First-principles data

Calculations on a (001)-oriented slab of Ga3Pd2Mg2 (about 12 Å thick (on the ordered crystal's own axes), with Al for the outermost Ga) with PBEsol yield an electron work function of 3.84 eV.

Calculations on the (11-20) face of Co3Fe3Mn in R3m (3.7 Å film) with r²SCAN (remark: doubtful) yield an electron work function of 3.90 eV.

Calculations on the (100) surface of TiVO4 in I41md (9.7 Å film) with LDA+U yield an electron work function of 5.93 eV.

With optB88-vdW, we obtain for the (11-20) face of IrTiGe in P-6m2 (10.6 Å film) an electron work function of 4.45 eV.

Calculations on the (100) face of InAuPd3 in Cmcm (9.2 Å film) with HSE06 yield an electron work function of 4.71 eV.

With HISS, we obtain for the (110) face of Zn4Pt5Fe in P4/mmm (4.0 Å film) an electron work function of 4.83 eV.

With HSE06, we obtain for the (10-10) face of AlZrMg in P-62m (13.6 Å film) an electron work function of 3.94 eV.

With r²SCAN, we obtain for the (010) face of Zn2Ag3Mg3 in Immm (11.2 Å film) an electron work function of 4.12 eV.